Calculated properties

r2SCAN predicts that O diffusion along the Σ9 (114)[1-10] symmetric tilt grain boundary in bcc Mo (remark: this method missed its lab check) has an energy of the segregated solute minus that at its most stable site in bulk Mo of -2.44 eV.